Within DFT (r2SCAN), the (110) surface plane of Mo2MgO6 (space group P42/mnm, tetragonal) is found to have an energy of adsorption of NH3 (r²SCAN meta-GGA) of -1.10 eV.

Ir2CuB2 (space group P-3m1) (slab: large) was studied in DFT (r2SCAN) (remark: −1.44 eV on another face), where its energy of adsorption of NH3 (r²SCAN meta-GGA) equals -1.70 eV.